[r²SCAN] tetragonal V2AuAl [No. 139]: electric field gradient Vzz at V = -0.98 ×10²¹ V/m², quadrupole asymmetry parameter for vanadium = 0.00, magnitude of CQ(V) = 1.23 MHz, max. NQR freq. (V) = 0.264 MHz, electric field gradient Vzz at Al = -1.99 ×10²¹ V/m², quadrupole asymmetry parameter for aluminum = 0.00
[r²SCAN] monoclinic BaAg2PdF6 [No. 12]: electric field gradient Vzz at Ag = 7.32 ×10²¹ V/m², quadrupole asymmetry parameter for silver = 0.37, electric field gradient Vzz at Ba = -7.28 ×10²¹ V/m², quadrupole asymmetry parameter for barium = 0.21, magnitude of CQ(Ba) = 41.5 MHz, max. NQR freq. (Ba) = 20.9 MHz
[r²SCAN] monoclinic Zr2PdGa3 [No. 8]: electric field gradient Vzz at Pd = 3.02 ×10²¹ V/m², quadrupole asymmetry parameter for palladium = 0.39, magnitude of CQ(Pd) = 48.1 MHz, max. NQR freq. (Pd) = 14.0 MHz
[r²SCAN] rhombohedral LiNpSeS [No. 160]: electric field gradient Vzz at S = -0.75 ×10²¹ V/m², quadrupole asymmetry parameter for sulfur = 0.21, magnitude of CQ(S) = 1.26 MHz, max. NQR freq. (S) = 0.635 MHz
[r2SCAN+U+rVV10] monoclinic Fe(SO4)2 [No. 12]: electric field gradient Vzz at Fe = -5.30 ×10²¹ V/m², quadrupole asymmetry parameter for iron = 0.88, electric field gradient Vzz at S = -5.06 ×10²¹ V/m², quadrupole asymmetry parameter for sulfur = 0.43, magnitude of CQ(S) = 8.49 MHz, max. NQR freq. (S) = 4.38 MHz
[r²SCAN] orthorhombic AgGaSn [No. 44]: electric field gradient Vzz at Ga = 1.76 ×10²¹ V/m², quadrupole asymmetry parameter for gallium = 0.11, magnitude of CQ(Ga) = 7.30 MHz, max. NQR freq. (Ga) = 3.66 MHz, electric field gradient Vzz at Sn = 4.95 ×10²¹ V/m², quadrupole asymmetry parameter for tin = 0.67
[r²SCAN] tetragonal Cu12Zn3Ga [No. 123]: electric field gradient Vzz at Ga = -0.39 ×10²¹ V/m², quadrupole asymmetry parameter for gallium = 0.00, magnitude of CQ(Ga) = 1.60 MHz, max. NQR freq. (Ga) = 0.802 MHz
[r²SCAN] tetragonal MnNiZn2 [No. 139]: electric field gradient Vzz at Mn = 5.15 ×10²¹ V/m², quadrupole asymmetry parameter for manganese = 0.00, magnitude of CQ(Mn) = 41.1 MHz, max. NQR freq. (Mn) = 12.3 MHz, electric field gradient Vzz at Ni = 4.29 ×10²¹ V/m², quadrupole asymmetry parameter for nickel = 0.00
[r²SCAN] rhombohedral LaMg3Ag4 [No. 166]: electric field gradient Vzz at La = -2.65 ×10²¹ V/m², quadrupole asymmetry parameter for lanthanum = 0.00, magnitude of CQ(La) = 13.2 MHz, max. NQR freq. (La) = 2.83 MHz
[r²SCAN] orthorhombic Sr2GeSi [No. 38]: electric field gradient Vzz at Ge = -10.8 ×10²¹ V/m², quadrupole asymmetry parameter for germanium = 0.74, magnitude of CQ(Ge) = 51.1 MHz, max. NQR freq. (Ge) = 8.13 MHz, electric field gradient Vzz at Si = -4.37 ×10²¹ V/m², quadrupole asymmetry parameter for silicon = 0.81
[r²SCAN] orthorhombic TaPdB [No. 63]: electric field gradient Vzz at Ta = -5.08 ×10²¹ V/m², quadrupole asymmetry parameter for tantalum = 0.29, magnitude of CQ(Ta) = 389 MHz, max. NQR freq. (Ta) = 82.7 MHz, electric field gradient Vzz at Pd = 1.24 ×10²¹ V/m², quadrupole asymmetry parameter for palladium = 0.97
[r²SCAN] tetragonal Nb3Rh2Pd [No. 123]: electric field gradient Vzz at Rh = 2.76 ×10²¹ V/m², quadrupole asymmetry parameter for rhodium = 0.00, electric field gradient Vzz at Pd = -1.41 ×10²¹ V/m², quadrupole asymmetry parameter for palladium = 0.00, magnitude of CQ(Pd) = 22.5 MHz, max. NQR freq. (Pd) = 6.76 MHz